Calculated properties

Compound  Space group  Functional  Density [g/cm³]  Mean distance to the nearest neighbour [Å]  Lattice constant a [Å]  Lattice constant c [Å]  Mean distance from the Al site to its 3 nearest neighbours [Å]
C$_3$H$_{12}$AlN  R3m  HSE06+D3  0.930  1.233  9.171  6.551  1.601